formula & system & method & remark & result \\
\hline
a-InGaZnO$_{4}$ cooled at a rate of 270 × 10¹² K/s & Ga atom (bonded to 4 O; 2.89 Å from the defect) at an O vacancy holding one H (charge +1; as H on metal; the missing O was bonded to 2 In, 1 Ga and 1 Zn; nearest metals In at 2.0 Å, Zn at 2.2 Å, In at 2.8 Å, Ga at 3.3 Å and Ga at 3.5 Å) & r2SCAN & not checked against measurements; a learned potential made the glass; includes a lasting rearrangement of the glass; without the cell's charged background, about 0.2 eV higher per unit of positive charge; with the core hole its sign may differ & initial-state Ga 1s core-level binding energy shift relative to the Ga average in the defect-free film -0.12 eV; initial-state Ga 1s core-level shift (CLS) from the same atom's binding energy in the pristine structure -0.22 eV \\
gas-phase reaction GaCl3(AsH3) → GaCl3 + AsH3 & - & a collision-limit estimate on r2SCAN-D4//PBE0-D3(BJ) & not checked against measurements & upper-limit estimate of log10(k$_{∞}$ / s⁻¹) at T = 200 °C 11.2; upper-limit estimate of log10(k$_{∞}$ / s⁻¹) at T = 300 °C 12.2; upper-limit estimate of log10(k$_{∞}$ / s⁻¹) at T = 400 °C 12.9 \\
amorphous In-Ga-Zn-O (In:Ga:Zn = 2:2:1) & 28 Ga atoms, quenched structure 8, no defects & r2SCAN with semicore states & such values missed their lab check; a learned potential made the glass & mean absolute C_Q(⁷¹Ga) (all sites) 16.3 MHz; average absolute nuclear quadrupole coupling constant (C_Q) of ⁷¹Ga for the 25 sites with 4-fold oxygen coordination 16.4 MHz \\
lone gold (Au) atom on free-standing monolayer h-BN with an isolated B vacancy, lattice stretched 2% in both in-plane directions & where the atom settles on the sheet & r2SCAN+rVV10 & this method missed its lab check & atom-to-midplane distance of the sheet 1.25 angstrom \\